formula  space group  case  theory  remark  result  experimental value
1T-niobium diselenide  -  -  r2SCAN+rVV10  -  density 6.30 g/cm³; energy above competing phases 46 meV/atom; cohesive energy 5.02 eV/atom; states at Fermi level 0.60 per eV per atom  NbSe2 (P63/mmc): density 6.3 g/cm³
SrSbSeF  C2/m  wavelength: 1042, thickness: 10  r2SCAN meta-GGA  -  reflectance at 1042 nm 61 %; plasmonic quality −ε1/ε2 at 1042 nm 0.13; lightness L* 68; redness a* 18; yellowness b* 10; chroma C* 21  -
Mg2Ga2O5  P21  -  DD-r2SCANH with spin-orbit coupling  -  calculated band gap 6.62 eV  -
Zn3Rh2Y  Cmm2  -  DFT (PBEsol)  -  formation energy -0.52 eV/atom  -
Rh2ThGe2  I4/mmm  -  isotropic Eliashberg theory in r2SCAN  -  superconducting temperature by isotropic Eliashberg theory 1.1 K  -
BaSrCdSb2  Cmc21  -  r2SCAN, of the electrons alone, at long wavelengths  -  birefringence 0.126; refractive index 3.190  -
SbAsS3  Pna21  -  r2SCAN+D4  -  calculated least direct gap 2.03 eV  -
Sr2GaNbO6  I4/mmm  -  r2SCAN+rVV10  -  volume 12.2 Å³/atom  -
NbPmO4  C2/c  -  r2SCAN, at 300 K with vibrations  -  volume at 300 K with vibrations by r2SCAN 13.35 Å³ per atom  -
SnBeK2S4  I-42m  -  GW (G0W0@r2SCAN)  -  calculated band gap 4.30 eV  -
AlGeSe  R-3m  -  optB86b-vdW  -  density 4.03 g/cm³; energy above competing phases 12 meV/atom  -
AsPO4  Cc  -  r2SCAN meta-GGA  -  formation energy -1.85 eV/atom  -
NiMg2BaH8  R-3m  -  r2SCAN+rVV10  -  magnetic moment 0.00 μB/atom  -
Mn2CoCuO6  P1  -  PET-OMat, Reuss's bound at 300 K (on a structure that the potential relaxed and DFT didn't)  -  Reuss bulk modulus at 300 K by a learned potential 153 GPa  -
Ta4In9F24  P-1  wavelength: 633, thickness: 10  r2SCAN+rVV10, for the best-conducting or the mean polarisation  -  energy of the lowest plasmon for the best-conducting or the mean polarisation 3.76 eV  -
CsGaSe2-mC16  C2/c  -  r2SCAN+rVV10  without LO-TO splitting  highest zone-center phonon 290 cm-1  -